Calculated properties

We ran r²SCAN on the (310) surface of Ba7Sr4Ca (space group C2/m) (ending in Ba7Sr4Ca over Ba7Sr4Ca) and found that its surface energy is 0.35 J/m2.
When the hydrogen interstitial (Hᵢ) in Zn₂Ge₂As₃P (space group C2) is calculated with HSE, the transition level above valence band (+1/-1) is 0.98 eV and the transition level below conduction band (+1/-1) is 0.37 eV.
We ran r²SCAN with HSE06 band edges on Sr on Ba's site in orthorhombic BaF2 (space group Pnma) (in the growth that favours it most) (remark: further charges may be stable) and found that its formation energy with Fermi level at valence band top (charge +1) is -1.60 eV and its formation energy with Fermi level at valence band top (charge 0) is 0.18 eV.
We ran HSE on the complex formed by arsenic on the nitrogen site and interstitial nitrogen (As_N–Nᵢ) in wurtzite gallium mononitride (space group P6₃mc) (remark: As_N–N_i(-1) is lower with its parts further apart) and found that its transition level above valence band (0/-1) is 2.77 eV and its transition level below conduction band (0/-1) is 0.43 eV.
We ran r²SCAN+rVV10 on HfTiS₄ (space group C2/m) and found that its layer thickness between outermost nuclei is 2.88 Å, its layer strain when freed is 0.0 %, its layer spacing in the crystal is 5.81 Å and its shortest contact between layers is 3.54 Å.
When the (110) surface of Y2CrO6 (space group C2/c) (ending in O (out of 4 O) over O, Cr, O, 3 O (out of 4 O) and Y) is calculated with r²SCAN, the filled surface states above valence top is 0.47 eV and the tensile surface stress averaged over directions is 0.9 N/m.
When the (100) surface of Ti7NbN8 (space group Fm-3m) (ending in Ti3NbN4 over Ti4N4 and, on the other side, ending in Ti4N4 over Ti3NbN4) is calculated with r²SCAN, the mean surface energy is 1.49 J/m² and the mean tensile surface stress averaged over directions is 4.0 N/m.
When a neutral bismuth vacancy defect (Vac_Bi) in CaCuBi (space group P6₃/mmc) (μ_Bi at the Bi-rich limit) is calculated with r²SCAN+rVV10, the unrelaxed formation energy is 3.66 eV and the change of net moment is 0.0 μB.
When the (10-10) surface of SrGa12O19 (space group P63/mmc) (ending in Sr (out of SrGa6O2) over O, half a plane of O, Ga6O2 (out of SrGa6O2) and 2 O, from the bulk band edges) is calculated with r²SCAN, the ionization potential is 6.84 eV.
We ran r²SCAN on the (10-1) surface of Ni4Ge3Si (space group P21/m) (ending in Ge over Ni) and found that its outer atoms move out from slab middle (Ge) is -0.12 Å.
When LiSrScTe₃ (space group P2₁/m) is calculated with r²SCAN+rVV10, the energy above hull is 66 meV/atom, the cohesive energy is 4.09 eV/atom, the density is 4.96 g/cm³ and the formation energy with spin-orbit coupling is -1.535 eV/atom.
When CsCuUTe3 (space group Cmcm) is calculated with r²SCAN+rVV10, the energy above hull is 0.0 meV/atom, the cohesive energy is 4.04 eV/atom, the density is 6.52 g/cm³ and the formation energy with spin-orbit coupling is -0.969 eV/atom.
When Cl on O's site next to F on O's site in α-Al2O3 (space group R-3c) is calculated with HSE (remark: a lower state of Cl_O–F_O(+3) may be missing), the transition level above valence band (+3/+2) is 0.43 eV and the transition level below conduction band (+3/+2) is 7.68 eV.
When Pm on Cd's site in Cd3ZnO4 (space group Pmn21) (site 2a at 0 0.16 0, in the growth that favours it most) is calculated with r²SCAN with HSE06 band edges (remark: further charges may be stable; Its formation energy is below zero at every Fermi level, so either the crystal takes up this defect in bulk, or a competing phase that would limit it isn't listed), the formation energy with Fermi level in mid gap is -1.18 eV.
We ran HSE on Au₃(AsF₆)₂F₆ (space group P2₁/c) and found that its calculated layer band gap is 2.77 eV.
We ran r²SCAN on the Zr₃TiZn₈ (101̄1) surface (space group R3m) (outermost layer Zr, subsurface 3 Zn, Zr, Zn and Ti) and found that its work function is 3.90 eV.